Calculated properties

According to GGA-PBEsol, Co2NiZn [P4/mmm] has a mass density of 9.149 g/cm³, a mean nearest-neighbor separation of 2.453 Å, a lattice constant a of 2.482 Å, a cell length c of 7.129 Å and a ⟨d⟩ from the Co site to its 14 NNs of 2.632 Å.
According to GGA-PBE, cubic NiPtCu6 [Fm-3m] has a mass density of 10.66 g/cm³, a mean nearest-neighbor separation of 2.596 Å, a lattice constant a of 7.342 Å and a ⟨d⟩ from the Ni site to its 12 NNs of 2.596 Å.
According to GGA-PBEsol, orthorhombic Pb2ZrSnO6 [Pmm2] has a mass density of 8.494 g/cm³, a mean nearest-neighbor separation of 2.129 Å, a lattice constant a of 4.109 Å, a unit-cell edge length b of 8.174 Å, a cell length c of 4.193 Å and a ⟨d⟩ from the Zr site to its 5 NNs of 2.060 Å.
According to GGA-PBE, Sc2In3BN6 [Cm] has a mass density of 5.675 g/cm³, a mean nearest-neighbor separation of 1.987 Å, a lattice constant a of 17.17 Å, a unit-cell edge length b of 3.101 Å, a cell length c of 6.072 Å and a cell angle beta (conventional cell) of 106.7 degrees.
As measured, HgAl2Te4 (I-4) has a density of 5.81 g/cm³ (defect chalcopyrite (uncertain)) and a = 6.004, c = 12.11 Å (defect chalcopyrite, 298 K, structure assignment uncertain). According to GGA-PBEsol, HgAl2Te4 [I-4] has a mass density of 5.749 g/cm³, a mean nearest-neighbor separation of 2.662 Å, a lattice constant a of 6.124 Å, a cell length c of 11.78 Å and a ⟨d⟩ from the Al site to its 4 NNs of 2.638 Å.
According to r²SCAN, tetragonal Hf2ZrSnS8 [I-42m] has a mass density of 5.490 g/cm³, a mean nearest-neighbor separation of 2.480 Å, a lattice constant a of 6.179 Å, a cell length c of 13.05 Å and a first-shell ⟨d⟩ at the S site of 2.565 Å.
As measured, CrTe (P63/mmc) has a = 3.981, c = 6.211 Å (NiAs type). According to GGA-PBE, NiAs-type CrTe (remark: not the ground state) has a mass density of 6.676 g/cm³, a mean nearest-neighbor separation of 2.825 Å, a lattice constant a of 4.147 Å, a cell length c of 6.000 Å and a ⟨d⟩ from the Cr site to its 8 NNs of 2.869 Å.
According to GGA-PBE, Ag6BSi2 [P-62m] has a mass density of 8.240 g/cm³, a mean nearest-neighbor separation of 2.552 Å, a lattice constant a of 7.584 Å, a cell length c of 2.889 Å and a first-shell ⟨d⟩ at the Ag site of 2.844 Å.
Experimentally, CeO2 (Fm-3m) has a density of 7.28 g/cm³ and a = 5.41 Å (fluorite, X-ray diffraction). At the DFT-LDA level, ceria (CeO2) shows a mass density of 7.412 g/cm³, a mean nearest-neighbor separation of 2.322 Å, a lattice constant a of 5.363 Å and a minimum Ce–neighbor distance d_min of 2.322 Å.
According to rev-vdW-DF2, trigonal Hf2SSeTe2 [P3m1] has a mass density of 7.599 g/cm³, a mean nearest-neighbor separation of 2.755 Å, a lattice constant a of 3.691 Å, a cell length c of 13.39 Å and a ⟨d⟩ from the Hf site to its 6 NNs of 2.767 Å.
At the GGA-PBE level, MgSc2Si2O8 [P-3c1] shows a mass density of 2.861 g/cm³, a mean nearest-neighbor separation of 1.726 Å, a lattice constant a of 5.233 Å, a cell length c of 14.61 Å and a ⟨d⟩ from the Mg site to its 6 NNs of 2.174 Å.
At the GGA-PBEsol level, orthorhombic BaCdPb2 [Amm2] shows a mass density of 7.802 g/cm³, a mean nearest-neighbor separation of 3.204 Å, a lattice constant a of 4.632 Å, a unit-cell edge length b of 4.651 Å, a cell length c of 13.12 Å and a first-shell ⟨d⟩ at the Pb site of 3.277 Å.
According to GGA-PBEsol, Cd3Y2Al3 [P-6m2] has a mass density of 5.269 g/cm³, a mean nearest-neighbor separation of 2.858 Å, a lattice constant a of 4.973 Å, a cell length c of 8.769 Å and a first-shell ⟨d⟩ at the Al site of 3.139 Å.
According to GGA-PBE, TiCo2NiSi2 [Pmn21] has a mass density of 6.386 g/cm³, a mean nearest-neighbor separation of 2.337 Å, a lattice constant a of 3.643 Å, a unit-cell edge length b of 5.851 Å, a cell length c of 6.847 Å and a ⟨d⟩ from the Ti site to its 12 NNs of 2.687 Å.
According to PBE+D3(BJ), trigonal WVS3Se [P3m1] has a mass density of 6.472 g/cm³, a mean nearest-neighbor separation of 2.400 Å, a lattice constant a of 3.185 Å, a cell length c of 11.97 Å and a ⟨d⟩ from the W site to its 6 NNs of 2.464 Å.
At the GGA-PBEsol level, tetragonal Mn6InSnC2 [P4/mmm] shows a mass density of 8.537 g/cm³, a mean nearest-neighbor separation of 2.084 Å, a lattice constant a of 5.445 Å, a cell length c of 3.852 Å and a ⟨d⟩ from the In site to its 12 NNs of 2.731 Å.
In the lab, AlN (wurtzite, P63mc) shows a density of 3.26 g/cm³ (300 K). At the GGA-PBEsol level, layered hexagonal AlN [P6_3/mmc] (started as P63/mmc) shows a mass density of 3.483 g/cm³, a mean nearest-neighbor separation of 1.906 Å, a lattice constant a of 3.302 Å, a cell length c of 4.140 Å and a minimum Al–neighbor distance d_min of 1.906 Å.
At the rev-vdW-DF2 level, tetragonal Cd2TeSe [P4mm] shows a mass density of 6.963 g/cm³, a mean nearest-neighbor separation of 2.932 Å, a lattice constant a of 4.165 Å, a cell length c of 5.929 Å and a ⟨d⟩ from the Cd site to its 3 NNs of 2.941 Å.
According to rev-vdW-DF2, AsMnO3 [I4mm] has a mass density of 4.984 g/cm³, a mean nearest-neighbor separation of 1.893 Å, a lattice constant a of 5.111 Å, a cell length c of 9.072 Å and a ⟨d⟩ from the As site to its 4 NNs of 2.120 Å.
Experiment gives TiMnO3 (R-3) a density of 4.605 g/cm³ (pyrophanite, ilmenite type, 298 K, X-ray diffraction) and a = 5.155, c = 14.18 Å (pyrophanite, ilmenite type, 298 K, X-ray diffraction). At the GGA-PBEsol level, ilmenite-type TiMnO3 (remark: not the ground state) shows a mass density of 4.747 g/cm³, a mean nearest-neighbor separation of 1.925 Å, a lattice constant a of 5.107 Å, a cell length c of 14.01 Å and a ⟨d⟩ from the Mn site to its 6 NNs of 2.142 Å.
At the GGA-PBEsol level, cubic OsNi2Si [Fm-3m] shows a mass density of 11.94 g/cm³, a mean nearest-neighbor separation of 2.475 Å, a lattice constant a of 5.716 Å and a ⟨d⟩ from the Os site to its 8 NNs of 2.475 Å.
As measured, RbF (Fm-3m) has a density of 3.844 g/cm³ (NaCl structure, 298 K, X-ray density, X-ray diffraction) and a = 5.652 Å (cubic NaCl). At the GGA-PBE level, rock-salt RbF [Fm-3m] shows a mass density of 3.666 g/cm³, a mean nearest-neighbor separation of 2.871 Å, a lattice constant a of 5.741 Å and a ⟨d⟩ from the F site to its 6 NNs of 2.871 Å.
At the GGA-PBE level, TlAuBi2 [P4/mmm] shows a mass density of 12.26 g/cm³, a mean nearest-neighbor separation of 3.381 Å, a lattice constant a of 4.857 Å, a cell length c of 4.705 Å and a ⟨d⟩ from the Au site to its 12 NNs of 3.399 Å.
According to GGA-PBE, cubic BaSrYTaO6 [F-43m] has a mass density of 6.462 g/cm³, a mean nearest-neighbor separation of 2.225 Å, a lattice constant a of 8.468 Å and a ⟨d⟩ from the Y site to its 6 NNs of 2.230 Å.
According to GGA-PBEsol, WS3 [P4/nmm] has a mass density of 4.013 g/cm³, a mean nearest-neighbor separation of 2.210 Å, a lattice constant a of 6.294 Å, a cell length c of 5.850 Å and a minimum W–neighbor distance d_min of 2.117 Å.
At the GGA-PBE level, monoclinic Ge3C [Cm] shows a mass density of 5.407 g/cm³, a mean nearest-neighbor separation of 2.068 Å, a lattice constant a of 12.10 Å, a unit-cell edge length b of 3.662 Å, a cell length c of 10.56 Å and a cell angle beta (conventional cell) of 115.1 degrees.
According to PBE+D3(BJ), hexagonal SnMoSe2S2 [P-6m2] has a mass density of 5.863 g/cm³, a mean nearest-neighbor separation of 2.605 Å, a lattice constant a of 3.311 Å, a cell length c of 13.02 Å and a ⟨d⟩ from the Sn site to its 6 NNs of 2.771 Å.
According to GGA-PBEsol, NiMnV2O7 [C2] has a mass density of 4.237 g/cm³, a mean nearest-neighbor separation of 1.774 Å, a lattice constant a of 6.203 Å, a unit-cell edge length b of 8.456 Å, a cell length c of 5.012 Å and a cell angle beta (conventional cell) of 102.4 degrees.
According to GGA-PBEsol, cubic CdZn3S4 [P-43m] has a mass density of 4.425 g/cm³, a mean nearest-neighbor separation of 2.353 Å, a lattice constant a of 5.473 Å and a ⟨d⟩ from the S site to its 4 NNs of 2.372 Å.
According to GGA-PBE, rhombohedral LaBi2RuO6 [R3] has a mass density of 8.086 g/cm³, a mean nearest-neighbor separation of 2.169 Å, a lattice constant a of 5.945 Å, a cell length c of 15.18 Å and a ⟨d⟩ from the Ru site to its 6 NNs of 2.090 Å.
At the GGA-PBE level, trigonal YScGaN3 [P3m1] shows a mass density of 5.683 g/cm³, a mean nearest-neighbor separation of 2.262 Å, a lattice constant a of 3.265 Å, a cell length c of 7.772 Å and a ⟨d⟩ from the Ga site to its 6 NNs of 2.226 Å.
At the GGA-PBE level, orthorhombic Pb2HfTiSe6 [Pmm2] shows a mass density of 6.147 g/cm³, a mean nearest-neighbor separation of 2.577 Å, a lattice constant a of 5.016 Å, a unit-cell edge length b of 9.958 Å, a cell length c of 6.028 Å and a first-shell ⟨d⟩ at the Se site of 2.573 Å.